HSE06 hybrid DFT run on PbCd2Se3 in C2/c, (010) surface, 12.3 Å film finished: calculated smallest direct gap = 1.700 eV
HSE06 hybrid DFT run on Mg3N2 (10-10) surface in P63/mmc, 9.0 Å film finished: calculated smallest direct gap = 1.245 eV [measured: bulk Mg3N2 (anti-bixbyite, Ia-3): band gap 2.8 eV]